| crystal | space group | system | functional | remark | result |
|---|---|---|---|---|---|
| PtPdSi2 | Pmn2_1 | -1% biaxial strain in the (001) plane | LDA | - | electronic density of states near the Fermi level (within about 0.2 eV) 0.232 states/eV per atom; E(ε) − E(0) 2.539 meV per atom; average in-plane normal stress (+ tensile, − compressive) -2.820 GPa |
| MgZn3Se4 | Pm-3m | - | RPBE | doubtful | electronic density of states near the Fermi level (within about 0.2 eV) 0.193 states/eV per atom |
| PbBi | P-6m2 | - | PBE+D3 | - | electronic density of states near the Fermi level (within about 0.2 eV) 0.547 states/eV per atom; average Fermi velocity 11.79 10⁵ m/s; ΔE (vs. Cmmm phase) -3.29 meV per atom |
| Sr2TiFeO6 | P4/mmm | - | PBEsol | - | electronic density of states near the Fermi level (within about 0.2 eV) 0.181 states/eV per atom; spin polarization near the Fermi level -53.38 %; largest single-site spin moment (m_max) 2.509 μ_B |
| β-CuPd | - | - | AM05 | doubtful | electronic density of states near the Fermi level (within about 0.2 eV) 0.653 states/eV per atom |
| cubic Laves phase LuAl2 | Fd-3m | - | revPBE | - | electronic density of states near the Fermi level (within about 0.2 eV) 0.574 states/eV per atom |
| Cs2AgPBr6 | P4/mmm | - | r²SCAN | - | electronic density of states near the Fermi level (within about 0.2 eV) 0.147 states/eV per atom |
| Ca2ZrVS6 | P-3m1 | - | optB86b-vdW | - | electronic density of states near the Fermi level (within about 0.2 eV) 0.389 states/eV per atom; spin polarization near the Fermi level 48.94 %; largest single-site spin moment (m_max) 0.521 μ_B |
| Pt2Ge | P6_3/mmc | at 5 GPa | PBEsol | - | electronic density of states near the Fermi level (within about 0.2 eV) 0.590 states/eV per atom |
| Ni2Si3 | P-3m1 | - | LDA (VWN) | - | electronic density of states near the Fermi level (within about 0.2 eV) 0.472 states/eV per atom |
| Sc2AuGaGe2 | Pmm2 | - | rSCAN | - | electronic density of states near the Fermi level (within about 0.2 eV) 0.431 states/eV per atom |
| 1T-VTe2 | P-3m1 | - | r2SCAN+rVV10 | - | electronic density of states near the Fermi level (within about 0.2 eV) 0.723 states/eV per atom; average Fermi velocity 2.473 10⁵ m/s; spin polarization near the Fermi level 73.21 %; largest single-site spin moment (m_max) 1.614 μ_B |
| Ti2S2SeTe | P3m1 | on the lattice of Mo2S2SeTe | PBE | - | electronic density of states near the Fermi level (within about 0.2 eV) 0.703 states/eV per atom |
| PbRuO3 | Pm-3m | - | PBE | - | electronic density of states near the Fermi level (within about 0.2 eV) 0.539 states/eV per atom; spin polarization near the Fermi level -7.12 %; largest single-site spin moment (m_max) 1.071 μ_B |
| WTiV2Si4 | Pmm2 | -2.25% biaxial strain in the (100) plane | WC | - | electronic density of states near the Fermi level (within about 0.2 eV) 0.488 states/eV per atom |
| CuMo | P4/mmm | - | PBE | - | electronic density of states near the Fermi level (within about 0.2 eV) 0.711 states/eV per atom; average Fermi velocity 5.536 10⁵ m/s |